DFT results

Within HSE06, KTaO₃ [Cmmm, orthorhombic] is found to have an electron band mass of 0.47 m_0. Experimentally, KTaO3 (Pm-3m) has an electron mass of 0.5 m_e (density-of-states, degenerate n-type, Schottky barrier tunnelling).
CaHfSiO5 [C2/c] was studied in MS2, where its electron band mass equals 0.56 m_0.
Within PBEsol, MgTl₂HfTe₄ [P4/nbm, tetragonal] is found to have an electron band mass of 0.29 m_0.
Within r2SCAN+D3(BJ), C₆H₁₁NO₂ [P-1, triclinic] (uniaxial ε_[010] = +1.5%, ε⊥ = 0) (remark: doubtful: a label or description may not fit the structure that was computed) is found to have an electron band mass of 2.36 m_0.
Within LDA, C₈O₄Se₂ [Pca2₁, orthorhombic] is found to have an electron band mass of 2.95 m_0.
Within r2SCAN, ScInGaAlAs₄ [Pm, monoclinic] (at 2 GPa) (remark: doubtful) is found to have an electron band mass of 0.52 m_0.
Within r2SCAN+D3(BJ), C5H5FIN [P21/m] is found to have an electron band mass of 2.29 m_0.
α-nitrogen (N) (uniaxially strained by -1.2% along [110]) was studied in rev-vdW-DF2, where its electron band mass equals 1.76 m_0.